Calculated properties

crystal  symmetry  system  method  remark  result
low-density a-InGaZnO4 (ρ = 4.75 g/cm³)  -  O atom (neighbours Ga at 1.93 Å (which has 5 O), In at 2.09 Å (5 O), In at 2.11 Å (6 O), In at 2.16 Å (6 O); 3.86 Å from the defect) at interstitial H (charge -1; as H on metal; nearest metals In at 1.9 Å, Zn at 1.9 Å, In at 2.3 Å, Ga at 3.1 Å and In at 3.3 Å)  HSE06 ΔSCF on r2SCAN geometries  not checked against measurements; a learned potential made the glass; usually not the lowest form at this charge; includes a lasting rearrangement of the glass; without the cell's charged background, about 0.2 eV higher per unit of positive charge  O 1s binding energy relative to the average for oxygen in the defect-free film -0.68 eV
quartz (silica)  P3_221  Zr–Li defect pair (Zr_Si–Li_i), charge +1, atom: O with 1 Si at 1.63 Å, 1 Li at 1.97 Å and 1 Zr at 1.99 Å, 2.0 Å from the defect  PBEsol ΔSCF on r2SCAN geometries  such values missed their lab check  change in oxygen 1s binding energy from its perfect-crystal value 0.42 eV